Computed values

Formula & Symmetry & System & Functional & Remark & Result \\
\hline
gas-phase ion-pair formation e⁻ + GeMe(OH)2 → GeMe(OH)⁺ + OH⁻ + e⁻ & - & - & B2GP-PLYP-D3(BJ)//ωB97X-D3(BJ) & not checked against measurements & thermodynamic energy threshold E_thr at 0 K 9.42 eV \\
(NH2 + H)/AlN(10-10) at full coverage (one NH2 atop each surface Al, one H atop each surface N) & - & band of the antisymmetric Al-N stretch of NH bonded to three Al (mixed with the skeletal bend at NH bonded to three Al; one mode per cell) at the reacting site after the step N-H* + Hf(NEtMe)4 → N-Hf(NEtMe)3* + HNEtMe, 0.9 nm² cell & DFT-PBEsol & the product may have lower forms & vibrational frequency in the harmonic approximation 662 cm-1 \\
H/Ru(0001) at a coverage of 1.3 atoms/nm² & - & recoil ejection of H from the surface, kick along the outward normal to the H atom, which has 3 H-Ru bonds to the surface and is outermost, 0.76 nm² cell at 0 K & r²SCAN molecular dynamics & not checked against measurements & outward E_kin of H after escape (estimate for 3.067 eV recoil) 0.07 eV; outward E_kin of H after escape (estimate for 4.483 eV recoil) 1.49 eV \\
alpha-quartz silica & - & Se atom occupying an O lattice site (Se(O)), charge 0 & DFT-r2SCAN & - & Si Bader charge averaged over 2 atoms located 2.2 Å from the center of the defect 3.06 e; net atomic charge from Bader analysis for one O atom 2.9 Å from the center of the defect -1.62 e; net atomic charge from Bader analysis for one O atom 3.0 Å from the center of the defect -1.62 e; O Bader charge averaged over 4 atoms located 3.1 Å from the center of the defect -1.62 e; O Bader charge averaged over 3 atoms located 3.2 Å from the center of the defect -1.62 e; net atomic charge from Bader analysis for one Si atom 3.2 Å from the center of the defect 3.23 e \\
Cu2ZnGeTe4 & I-42m & r2SCAN structure & DFT-r2SCAN & without dispersion, so weakly bound layers or chains may lie too far apart; its Fermi surface is small, so slight doping could change this greatly; it has a gap, or nearly one, in some functional, so may be no metal & average Fermi velocity 3.11 ×10⁵ m/s \\
unsupported (100) thin film of I41/amd anatase TiO2 with a thickness of 8 metal-atom layers & - & in-plane lattice relaxed, with areas as cut, bare & LDA on r²SCAN+rVV10 geometries & not checked against measurements & E_surf (mean of both faces) 0.86 J/m²; absolute value of the vacuum-level discontinuity across the film 0.00 eV \\
gaseous B(NH3)⁻ & - & singlet, in loosely held pieces, anion of: ammineboron & ωB97X-D3(BJ) & - & zero-point energy 0.702 eV; harmonic frequency of the softest vibrational mode 37 cm-1; ω_max (harmonic) 4248 cm-1 \\
pristine (010) facet of Pnma NiSi (smallest lattice constant b) & - & C atom (in CH3; bonded to 3 H, and to Si of the surface) of reacted AlHMe2 (split into CH4Al (on Ni and Si) and CH3 (on Si)), coverage 0.89 per nm² & PBEsol ΔSCF on r²SCAN+rVV10 geometries & not checked against measurements; the thin slab distorts; the surface is metastable, as it has a lower form; other products may be lower & core-level C 1s binding-energy shift (relative to C bonded to 3 H and Al in gaseous AlHMe2, after adding the adsorbate-free surface's work function) -1.45 eV \\
SiCl2I adsorbed on Si-terminated PtSi(011) (axes b < a < c) & - & - & rev-vdW-DF2 & - & Bader charge on the adsorbate (net) -0.17 e; ΔΦ upon adsorption (1 adsorbate per 1.58 nm²) 0.01 eV; largest harmonic frequency of the adsorbed species 539 cm-1 \\
gaseous As(SH) & - & name: (sulfanyl)arsenic & ωB97M-V//ωB97X-D3(BJ) & - & multiplicity of the electronic ground state 3 \\
HCOOH adsorbed on hydroxylated monoclinic HfO2(-111), with 2.3 terminal OH and 2.3 bridging OH per nm² & - & coverage 0.76 per nm², reacted: split into CHO2 (on Hf) and H (on O), 1 O-H bond opened & RPBE-D3//r²SCAN+rVV10 & not checked against measurements; other products may be lower & adsorption energy of the reacted state relative to the gas-phase molecule (negative if exothermic) -1.91 eV \\
clean m-ZrO2(-111) & - & C atom (bonded to 2 H, C and S) of intact adsorbed EtSH, coverage 0.75 per nm² & r²SCAN on r²SCAN+rVV10 geometries & - & ground-state q_Bader(C) -0.04 e; Bader charge of C with the core hole (hole charge included) -1.06 e; Bader electrons gained by the adsorbate upon core-hole creation (overestimates the charge transfer) 0.17 \\
amorphous In-Zn-O with In:Zn = 1:1 & - & O atom (bonded to 2 In and 2 Zn; 2.80 Å from the defect) at interstitial H (charge -1; as H on metal; nearest metals Zn at 1.7 Å, In at 1.8 Å, Zn at 2.5 Å, In at 2.8 Å and Zn at 3.3 Å) & DFT-r2SCAN & not checked against measurements; a learned potential made the glass; usually not the lowest form at this charge; without the cell's charged background, about 0.2 eV higher per unit of positive charge; with the core hole its sign may differ & initial-state O 1s core-level shift (CLS) from the mean O binding energy in the defect-free film -0.04 eV; O 1s binding energy shift in the initial-state approximation, relative to the same atom without the defect 0.03 eV \\
gaseous BMe2(NHMe) & - & name: dimethyl(methylamino)borane & B2GP-PLYP-D3(BJ)//ωB97X-D3(BJ) & - & vertical ionization energy 9.56 eV \\
Si-N bond scission by aqueous H3PO4 in Si(NH2)(OH)2-NHSiH3 (a model cluster for Si3N4) & - & 3 further explicit waters, etchant at 1 mol/L, associative path & LC-ωPBE-D3(BJ)/SMD//B3LYP-D4 & this method missed its lab check; probably overstates the barrier, as another protonated group would leave first; ωB97M-V's Si-N barriers are far below those from measured etch rates & effective activation Gibbs energy at 25 °C (maximum rise above the lowest preceding minimum, reactants included) 26.3 kJ mol⁻¹; log10(k_Eyring/s⁻¹) per bond at 25 °C with 1 mol/L etchant 8.2 \\
CoSi (cobalt monosilicide) & P2_13 & C randomly substituted for Si, 3.1 per 100 lattice sites, or 6% of the Si sites & DFT-PBEsol & - & D_calc 6.83 g/cm3; ΔV/V0 vs. the defect-free crystal with equal site count (uncertainty ≥ 0.5 percentage points) -0.9 % \\
Bi substituting for Al at the Σ5 (210)[001] symmetric tilt grain boundary in fcc Al & - & one Bi atom per 0.18 nm² of boundary, pulled along its normal at 0 K with the lateral lattice held, 32-site bicrystal 4.0 Å across at its narrowest with boundaries 15 Å apart & DFT-r2SCAN & not checked against measurements; usually a few % past an instability & ideal tensile strength σ_max (peak normal stress) 4.3 GPa \\
ordered Hf0.5Zr0.5O2 & Pc & Cu atom occupying a Hf lattice site (Cu(Hf)), polar orthorhombic phase, Hf and Zr in alternate (001) planes, charge -2, spin 1/2, about C1 symmetry, nucleus: O with 2 Zr at 1.95 to 2.05 Å and 1 Cu at 2.21 Å, 2.21 Å from the atom with the most spin & PBEsol on HSE06 geometries & - & ¹⁷O isotropic hyperfine coupling constant 1.80 MHz; anisotropic part b of the ¹⁷O hyperfine interaction (A∥ = a_iso + 2b) -0.56 MHz; Voronoi spin population of the atom -0.002 electrons \\
cyclo[C(CH2CH3)(SiCl2)CHCHCHCH] adsorbed on the Ni-terminated (100) surface of δ-Ni2Si (lattice axes b < a < c) & - & - & r²SCAN+rVV10//rev-vdW-DF2 & the same calculation in rev-vdW-DF2 missed its lab check & formation energy with CH4(g), SiH4(g), HCl(g) and H2(g) as reference species 3.19 eV \\
Ca-doped tetragonal (P42/nmc) HfO2 with Ca on 3.12% of cation sites and compensating vacancies on 1.56% of O sites & - & clamped to the polar phase's (111) plane at -2% biaxial strain, in its own lowest orientation, one quasi-random Hf31CaO63 cell & r²SCAN+rVV10 & the tetragonal cell is distorted, and is tetragonal only on average & effective number of nearest neighbors of Ca 6.5; mean bond length around Ca 2.327 Å; effective number of nearest neighbors of Hf 6.3; mean bond length around Hf 2.120 Å; effective number of nearest neighbors of O 3.2; mean bond length around O 2.126 Å \\
the gas-phase reaction SiBrCl3 → SiBrCl2 + Cl & - & - & rev-vdW-DF2//PBE0-D3(BJ) & not checked against measurements & enthalpy of reaction at 298 K 428.4 kJ mol⁻¹ \\
aqueous conversion of [LaCl(OH)(H2O)7]⁺ (capped square antiprismatic, singlet) to [LaCl(OH)(H2O)6]⁺ (dodecahedral, singlet) & - & balanced by liquid water & LC-ωPBE-D3(BJ)/SMD//B3LYP-D4 with no outer waters & not checked against measurements & standard Gibbs energy change at 25 °C -13.1 kJ mol⁻¹ \\
HfO2:Mg (Pca2₁, 3.12% cation-site substitution, 1.56% of O sites vacant for charge balance) & - & (001) film at +3% biaxial strain, one quasi-random Hf31MgO63 cell & r²SCAN+rVV10 & - & effective number of nearest neighbors of Mg 5.0; mean bond length around Mg 2.083 Å; effective number of nearest neighbors of Hf 6.4; mean bond length around Hf 2.139 Å; effective number of nearest neighbors of O 3.3; mean bond length around O 2.139 Å \\
reaction MoO* → Mo* + O* on Mo(110) precovered with 10.7 O per nm² & - & 1.12 nm² cell & r²SCAN+rVV10//rev-vdW-DF2 & the same calculation in rev-vdW-DF2 missed its lab check on clean surfaces' barriers; the layer rearranges into a higher form than its reference, and a lower one may exist; an adsorbed state may be short-lived; the layer has a lower arrangement that the search missed; the saddle has no imaginary mode on a rigid slab & energy barrier for the surface reaction from the adsorbed initial state 1.00 eV \\